DFT-r2SCAN predicts that an O atom (bonded to 1 Ga and 3 Zn; 3.03 Å from the defect) at an O vacancy (charge 0; the missing O was bonded to 2 Ga and 1 Zn; nearest metals Zn at 1.4 Å, Ga at 1.6 Å, Ga at 2.6 Å, Ga at 3.2 Å and Zn at 3.5 Å) in amorphous InGaZnO4 (cooled at 3 K/ps) (remark: such values missed their lab check; a learned potential made the glass) has a ¹⁷O C_Q of 2.14 MHz and an electric field gradient asymmetry parameter of 0.82.